Task: estimate the DFT-LDA result for monoclinic (P21/c) Hf0.5Zr0.5O2 with Cr on 18.8% of the cation sites and compensating vacancies on 4.69% of the O sites (stress-free, one quasi-random Hf13Zr13Cr6O61 cell) (remark: not checked against measurements).
Answer: median of the three pseudocubic lattice parameters 5.053 Å and largest of the three pseudocubic cell lengths 5.211 Å